{"compound": "Mo (110), bare", "system": "MoF6 adsorbed, 1.12 nm² cell", "method": "r2SCAN+rVV10", "minimum F(molecule)–Mo(surface) distance [Å]": 2.07, "smallest adsorbate–substrate Mo–Mo separation [Å]": 3.21, "max. Δd/d_0 of the molecule's Mo-F bonds on adsorption [%]": 13, "net Bader charge of the adsorbed molecule [e]": -1.64}